First-principles data

Formula  System  Theory  Ground-state q_Bader(C) [e]
4H-SiC  C_Si-P_Si, 4H polytype, charge +1, on the Si site with 4 C at 1.88 to 1.89 Å, atom: C with 4 C at 1.66 to 1.72 Å, part of the defect  DFT (r2SCAN)  0.09